## a-SiO2 slab with 4.1 surface OH per nm², reaction RuCpEt(CO)2 → Ru(C5H5)Et(CO)* + CO (RuCpEt(CO)2 = dicarbonyl(cyclopentadienyl)(ethyl)ruthenium), supercell area 1.45 nm², p_gas = 10 Pa
transition-state theory on ωB97M-V//r2SCAN+rVV10 results
remark: r2SCAN+rVV10 missed its lab check on sticking probabilities; one patch of a glass that a learned potential made; the slab has a lower form; with estimated vibrations
base-10 logarithm of the unimolecular rate constant from the adsorbed state in s⁻¹ at 250 °C: -5.5